Simulation summary

monoclinic Sr2Ti3O8 (C2/m) / HSE06 / calculated least direct gap: 4.67 eV / calculated band gap with spin-orbit coupling: 4.49 eV
monoclinic Sr3CaPd (Cm) / r2SCAN, with independent particles / film's extinction coefficient k at 193 nm: 0.98 / film's refractive index n at 193 nm: 0.91 / thickness for an optical density of 3 at 193 nm: 114 nm
tetragonal ZnInGaSe4 (I-4) / r2SCANh / calculated band gap: 2.28 eV
monoclinic SnS2O6F2 (P21/c) / r2SCAN+rVV10 / net moment: 0.00 μB per atom
langasite-type strontium tantalum gallium silicate, temperature: 300 / Boltzmann equation in the hybrid HSE06 / mean lattice thermal conductivity at 300 K by the Boltzmann equation in HSE06: 1.49 W/(m K) / lattice thermal conductivity in its worst direction at 300 K by the Boltzmann equation in HSE06: 1.23 W/(m K) / ratio of the best direction's lattice thermal conductivity to the worst's at 300 K by the Boltzmann equation in HSE06: 1.63 / mean width of the phonons, as a share of their frequency, at 300 K by the Boltzmann equation in HSE06: 3.14 % / share of the lattice thermal conductivity that is tunnelling between modes at 300 K by the Boltzmann equation in HSE06: 31.31 %
tetragonal ordered Zr0.75Ti0.25Zn (P4/mmm) / r2SCAN / density: 6.89 g/cm³ / energy above competing phases: 14 meV/atom / cohesive energy: 3.75 eV/atom / states at Fermi level: 0.19 per eV per atom
monoclinic Mg2Si2AsP3 (C2) / strained cells' levels (r2SCAN, without spin-orbit coupling) / holes' deformation potential: 1.9 eV
defect chalcopyrite zinc indium telluride / strained cells' stresses (r2SCAN) / longitudinal modulus, as AMSET was given it: 52 GPa